At the DD-RSH-CAM level, ZrS2O6 [P-3m1] shows a theoretical smallest direct gap of 6.862 eV and a median energy of the optical transitions of 12.10 eV.

According to HSE06+D3(BJ), C8H6I4 [P-1] (at p = 6 GPa) has a theoretical smallest direct gap of 3.107 eV and a hole mass (harmonic mean over directions) of 0.719 m_e.

At the HSE06 level, α-SrSiO3 [C2/c] (+2.4% uniaxial strain along [010]) shows a theoretical smallest direct gap of 6.430 eV.

According to MGGAC, Rb2LiRhF6 [Fm-3m] has a theoretical smallest direct gap of 3.229 eV.

According to PBEsol, Rb2LiNF6 [Fm-3m] has a theoretical smallest direct gap of 2.996 eV.

At the PBEsol+D3(BJ) level, SrCaZnP2 [Cmc21] (under biaxial strain of -3% in the (001) plane, other dimensions fixed) shows a theoretical smallest direct gap of 1.048 eV.

According to SG4, Ca3Sc2O6 [I4/mmm] (constrained to the Sr3Sc2O6 lattice) has a theoretical smallest direct gap of 2.616 eV.

At the evGW0@r2SCAN level, Rb2TeBr2Cl2I2 [C2/m] (ε_[010] = -4.5%, uniaxial) shows a theoretical smallest direct gap of 3.800 eV.

At the HSE06 level, Pb4Cd2Se3Te3 [Cm] (at 3 GPa) shows a theoretical smallest direct gap of 1.143 eV.

According to rev-vdW-DF2, ordered Ga0.625Al0.375Se0.875S0.125 [P3m1] (at p = 1 GPa) has a theoretical smallest direct gap of 0.776 eV.

According to HSE06, molybdenum(VI) sulfide [Pnma] (+2.4% isotropic strain within the (001) plane) has a theoretical smallest direct gap of 1.982 eV.

According to HSE06, Lu2CN2O2 [P-3m1] has a theoretical smallest direct gap of 5.199 eV.

According to HSE06, TiRuRhAl [F-43m] (+1.2% isotropic strain within the (110) plane) (remark: doubtful) has a theoretical smallest direct gap of 0.402 eV.

According to HSE06, ordered In0.125Al0.875As0.875P0.125 [Cm] (+1.5% isotropic strain within the (100) plane) has a theoretical smallest direct gap of 2.221 eV.

According to r2SCAN0, Hf2CN4 [P-3m1] (+3% isotropic strain within the (0001) plane) has a theoretical smallest direct gap of 4.522 eV.

At the HSE06 level, Sc2VAsO8 [Amm2] (+1.5% biaxial strain in the (001) plane) shows a theoretical smallest direct gap of 4.975 eV, a median energy of the optical transitions of 9.598 eV, an energy relative to the unstrained cell of 3.242 meV/atom and a mean in-plane stress, positive in tension of 2.797 GPa.

According to DD-r2SCANH, CaGa4O7 [C2/c] (ε_[010] = +1%, uniaxial) has a theoretical smallest direct gap of 5.880 eV.

According to DD-PBE0, antiferroelectric lead(II) zirconate (+2% isotropic strain within the (001) plane) has a theoretical smallest direct gap of 4.075 eV.

At the evGW0@r2SCAN level, MgSc2SiO6 [R-3] shows a theoretical smallest direct gap of 7.771 eV.

At the optB88-vdW level, ordered Mg0.5Cd0.5Te [Amm2] shows a theoretical smallest direct gap of 1.277 eV.

At the HSE06 level, Mg5OSe4 [Immm] shows a theoretical smallest direct gap of 2.312 eV and a hole mass (harmonic mean over directions) of 0.464 m_e.

According to M06-SX, ordered Mg0.25Hg0.75S [R3m] (+2.4% isotropic strain within the (0001) plane) has a theoretical smallest direct gap of 1.028 eV.

According to r2SCAN0, CH7N7O4 [Pc] (+1.2% isotropic strain within the (001) plane) has a theoretical smallest direct gap of 4.834 eV.

At the LDA level, Sn2As2Se5 [P-3m1] (remark: doubtful: the gap is so narrow that the bands may be crossed or inverted) shows a theoretical smallest direct gap of 0.381 eV.